Simulation summary

1. monolayer of MoS2 to which 2.9 Cl per nm² have been added, recoil ejection of MoCl3 from the surface, outward normal recoil of the entire MoCl3 group, E = 1.534 eV (2 Mo-S bonds to the substrate, Mo depth 2.06 Å from the topmost atom), 1.40 nm² lateral cell, 0 K, 1 trajectory, ejected fragment = kicked atoms + ligands carried along − any that split off: r2SCAN molecular dynamics highest inward force on the departing fragment 1.67 eV/Å, Δz at F_max for the departing fragment 0.46 Å
2. hydroxylated monoclinic HfO2(001), with 7.6 bridging OH per nm², then modified (OH replaced by Br: 3.8 per nm²), recoil ejection of HfBr from the surface, kick along the outward normal to the group HfBr as a whole with ligands that it shared with its neighbours, which has 5 Hf-O and 1 Br-Hf bonds to the surface and whose Hf lies 2.60 Å below the highest atom, 1.06 nm² cell at 0 K, one trajectory after a recoil of 11.91 eV, the departing fragment being the kicked atoms with any ligands that hung on them, less any that have broken away: r2SCAN molecular dynamics (remark: may be off, as the trajectory didn't conserve energy well) highest inward force on the departing fragment 5.84 eV/Å, Δz at F_max for the departing fragment 0.59 Å